DFT results

1. cubic CABB: vdW-DF3-opt2 enthalpy of formation -1.15 eV/atom